formula, symmetry, case, method, remark, result
Si–N bond cleavage in Si(NH2)2(OH)-N(SiH3)2 (silicon nitride cluster model) via acid hydrolysis with aqueous H3O⁺, -, "extra explicit waters: 3, etchant: 1 M, mechanism: associative", LC-ωPBE-D3(BJ)/SMD//B3LYP-D4, this method missed its lab check, "ΔG(INT3, adduct) vs. separated reactants at 25 °C -36.9 kJ mol⁻¹; Gibbs energy ΔG of the 3-fold H-transfer transition state TS4 referenced to the separate reactants at 25 °C 2.4 kJ mol⁻¹; free energy of the adduct INT4 relative to the isolated reactants at 25 °C -47.4 kJ mol⁻¹; ΔG(TS5, Si-N breaking) at 25 °C relative to separated reactants -33.1 kJ mol⁻¹; relative free energy of the product complex (PC) at 25 °C, with the sum of the isolated reactants set to zero -94.6 kJ mol⁻¹"
Al (aluminium), Fm-3m, Cr_Al at the unstable stacking fault along the 1/6[11-2] slip path on (111), RPBE on r²SCAN geometries, not checked against measurements, "E_seg at the site nearest the fault plane, negative for binding 0.134 eV; ΔE_seg (most favorable site near the fault, negative = segregation favored) -0.002 eV"
SiH2I2(ads) → SiH2I(ads) + I(ads) on Ni-terminated δ-Ni2Si(100) (axes b < a < c), -, -, harmonic transition-state theory on optB88-vdW//rev-vdW-DF2, the same calculation in rev-vdW-DF2 missed its lab check on barriers; an adsorbate has partly split; it probably has a faster way to split, base-10 logarithm of the forward reaction rate constant in s⁻¹ at 200 °C 9.6; base-10 logarithm of the forward reaction rate constant in s⁻¹ at 300 °C 10.1; base-10 logarithm of the forward reaction rate constant in s⁻¹ at 400 °C 10.4
(110) surface of ZnF2, -, "reaction Zn* + NH3(g) → Zn(NH3)* at a top Zn atom (originally bonded to 5 F), 1.65 nm² supercell", rev-vdW-DF2//r²SCAN+rVV10, not checked against measurements, reaction energy of the ligand's uptake -1.49 eV
gas-phase reaction MoOF2 → MoF2 + O, -, -, r²SCAN+rVV10//PBE0-D3(BJ), not checked against measurements, reaction enthalpy at 298 K 672.4 kJ mol⁻¹
gas-phase reaction ReO3(NEt2) → ReO3 + NEt2, -, -, ωB97M-V//PBE0-D3(BJ), not checked against measurements, "bond dissociation energy at 298 K (as an enthalpy) 341.1 kJ mol⁻¹; free energy change ΔG for the reaction at 298 K, 1 bar 286 kJ mol⁻¹; free energy change ΔG for the reaction at 500 K, 1 bar 248 kJ mol⁻¹; free energy change ΔG for the reaction at 700 K, 1 bar 210 kJ mol⁻¹"
AlN (aluminium nitride), -, "vacant Al site paired with Be replacing Al, N↑ − N↓ equivalent to 2 μB at q = +2 and 1 μB at q = +1", DD-r²SCAN, the same atoms are lower as another defect, ΔQ in the one-dimensional configuration coordinate diagram (+2/+1) 1.14 amu^½ Å; maximum ionic displacement between the +2 and +1 charge states 0.11 Å
"cubic rocksalt (B1) GaN with zinc and hafnium substituting 12.5% and 12.5% of the cations, respectively", -, "zero stress, one Ga36Zn6Hf6N48 special quasirandom structure (SQS)", r²SCAN+rVV10, -, effective CN of N 5.8; mean N bond length 2.132 Å
"aminated monoclinic HfO2(001), with 3.8 bridging NH2 and 3.8 bridging OH per nm²", -, "C atom (bonded to 2 O and C, and to N of the surface) of intact adsorbed acetic acid, coverage 0.95 per nm²", PBEsol ΔSCF on r²SCAN+rVV10 geometries, "not checked against measurements; the surface is metastable, as it has a lower form; at best metastable, as a reacted form is lower; a bond of the surface opens", C 1s binding energy shift relative to C bonded to 2 O and C in gas-phase AcOH -1.64 eV
amorphous In-Ga-O with In:Ga = 1:2, -, "O atom (bonded to 2 In and 1 Ga; 3.23 Å from the defect) at an O vacancy (charge 0; the missing O was bonded to 4 In; nearest metals In at 1.9 Å, In at 2.1 Å, In at 2.2 Å, Ga at 3.3 Å and In at 3.6 Å)", LAK on r²SCAN geometries, such values missed their lab check; a learned potential made the glass, ¹⁷O QCC (C_Q) 4.59 MHz
bare (111)-oriented Cu, -, "band of the bend of NH bonded to C and two Cu (the 3rd highest in wavenumber of 4 such; one mode per cell) at the reacting site after the step aniline → NHPh* + H* (aniline dissociates at a bond to H), 0.9 nm² surface cell", DFT (PBEsol), such values missed their lab check in r2SCAN+rVV10; the product may have lower forms, vibrational frequency in the harmonic approximation 515 cm-1
dissociative ionization of gas-phase MnCl3 by electron impact to give MnCl2⁺ + Cl + 2e⁻, -, -, r²SCAN-D4//ωB97X-D3(BJ), not checked against measurements, 0 K thermochemical threshold energy 12.46 eV
(0001)-oriented wurtzite GaN between short-circuited oxygen-terminated RuO2(101) electrodes, -, "8 cation monolayers, rutile-phase RuO2 epitaxially strained to the film, monodomain", r²SCAN+rVV10, this method missed its lab check; the electrode is strained by up to 5.2%; an electrode reconstructed; an interface reacted; includes any change in the interface's bonding, "electron barrier change ΔΦn upon polarization switching (away from the electrode minus toward it) 0.80 eV; change in electron Schottky barrier height on polarization reversal, scaled to a thick film (P away from minus toward the electrode) 0.83 eV; λ_eff of the electrode/film interface 0.027 Å"
Pb2ZrTiO6 (lead zirconate titanate 50/50), R3m, Cr interstitial, r2SCAN meta-GGA, a lower state may be missing, "no. of unpaired electrons for defect charge +6 0.0; no. of unpaired electrons for defect charge +5 1; no. of unpaired electrons for defect charge +4 2; no. of unpaired electrons for defect charge +3 3; no. of unpaired electrons for defect charge +2 4; Cr site-projected magnetic moment inside the PAW augmentation sphere, defect charge +5 1.03 μB"
gas-phase reaction Hacac → CH3C(O)CHCCH2 + H2O, -, Hacac: acetylacetone (enol), transition-state theory on ωB97M-V//PBE0-D3(BJ) with Lindemann falloff, this method missed its lab check on main-group rates, "log10 k(T, p) in s⁻¹ for T = 300 °C, p = 100 Pa, bath gas N2 -21.0"
"fluorinated (0001)-oriented alpha-phase Al2O3, fluorine areal density 10.2×10¹⁴ cm⁻²", -, "top Al atom (originally bonded to 3 F and 3 O) carrying 2 I (the surface has 2 F fewer), on a reconstructed surface, cell area 1.37 nm²", r²SCAN+rVV10, "a state may be metastable; the starting site has a lower form; the surface has many rebuilt forms, and lower ones may exist", "atoms-in-molecules (AIM) Bader charge of Al 2.52 e; net Bader charge of all ligands -1.43 e; outward displacement of the Al atom -0.05 Å; shortest surface bond of the Al atom 1.74 Å; remaining surface coordination of the Al atom, ligands excluded 4"